First-principles data

K2HfRuO6 [Fm-3m] / TPSS (remark: doubtful: the cells may be in different spin or electronic states, so their differences needn't come from the stated change) / E_form -1.95 eV per atom
SnZnTe2 [P3m1] / r²SCAN+rVV10 / E_form -0.28 eV per atom
TaNbVW [F-43m] / MACE-MPA-0 (machine-learned potential) / E_form 0.02 eV per atom
CrRh3 [Pm-3m] / SevenNet-l3i5 (machine-learned potential) / E_form -0.15 eV per atom
ordered GaP0.6As0.4 [I-4m2] / PET-OMAD-S (machine-learned potential) / E_form -0.36 eV per atom
Mg2BN2Cl [C2/c] / optB88-vdW / E_form -1.57 eV per atom
AlZr3 [P63/mmc] / GGA-PBEsol / E_form -0.30 eV per atom
chalcopyrite CuInSe2 / GGA-PBEsol / E_form -0.41 eV per atom [experiment: formation enthalpy -200 kJ/mol]
Zn4SSeTe2 [P3m1] / r²SCAN / E_form -0.69 eV per atom
La2Pd2ZnHgGa4 [C222] / PET-OMat-S (machine-learned potential) / E_form -0.62 eV per atom
Sc3HfNb2P6 [C2/m] / r²SCAN / E_form -1.36 eV per atom
Cu5Sb [C2/m] / WC (remark: doubtful: it includes the strain energy of another functional's geometry) / E_form 0.08 eV per atom
HfPt2Si2 [I4/mmm] / GGA-PBEsol / E_form -0.78 eV per atom
NaBaBiWO6 [F-43m] / GGA-PBEsol / E_form -2.12 eV per atom
BAl4Sb5 [I-4] / LDA / E_form 0.02 eV per atom
MoNi2 [Cmcm] / optB88-vdW / E_form -0.11 eV per atom
LuGaSe2 [Pm] / mBEEF (remark: doubtful: it includes the strain energy of another functional's geometry) / E_form -1.15 eV per atom
Bi2Te5 [C2/m] / rev-vdW-DF2 / E_form -0.04 eV per atom
La4GaPS2 [P2/m] / r²SCAN+SOC / E_form -1.82 eV per atom
NaLiMgTe2 [P3m1] / r²SCAN / E_form -1.15 eV per atom
Ga2AlBAs4 [P3m1] / GGA-PBEsol / E_form -0.11 eV per atom
AgMg3Zn2 [Amm2] / r²SCAN / E_form -0.08 eV per atom
GePb2 [P3m1] / SCAN+rVV10 (remark: doubtful: it includes the strain energy of another functional's geometry) / E_form 0.21 eV per atom
SrCaPI [R3m] / r²SCAN / E_form -1.71 eV per atom
SrMgPd2Zn [I-4m2] / r²SCAN / E_form -0.58 eV per atom
LaCu3Si [P4mm] / LDA (remark: doubtful: it includes the strain energy of another functional's geometry) / E_form -0.32 eV per atom
ZrTi2AgIn2 [I4/mmm] / r²SCAN+SOC / E_form -0.18 eV per atom
AgCoP [P4/nmm] / r²SCAN+rVV10 / E_form -0.16 eV per atom
Ta3Se [Pm-3n] / r²SCAN / E_form 0.04 eV per atom
KAgO2 [C2/m] / WC (remark: doubtful: it includes the strain energy of another functional's geometry) / E_form -0.69 eV per atom
GeSi5 [Imm2] / HSE (remark: doubtful: it includes the strain energy of another functional's geometry) / E_form 0.01 eV per atom
AgAu3TeSe [Cm] / rVV10 / E_form 0.01 eV per atom